AgCuO₂ (space group C2/m, #12), double counting: following, bands: r2scan, kelvin: 600 by r²SCAN+DMFT at 600 K, paramagnetic -> DMFT electronic specific heat coefficient per formula unit 6.6 mJ/(mol K²)